## hexagonal magnesium diboride, -1.6% uniaxial strain along [0001]
r2SCAN results
intrinsic resistivity at 300 K: 6.0 μΩ-cm
measured: unstrained MgB2 (AlB2 type, P6/mmm): resistivity 10 μΩ cm (300 K, clean sample)